interstitial-C-containing asymmetric Σ27 GB in bcc W, planes (1 4̄ 1)/(1̄1 4̄ 5), misorientation angle 35.4°, site ranked 26 of 77 from the most stable by a learned potential, 0.78 solute atoms per nm² by RPBE (remark: not checked against measurements) => segregation energy relative to the most stable bulk W site (negative = bound) -1.64 eV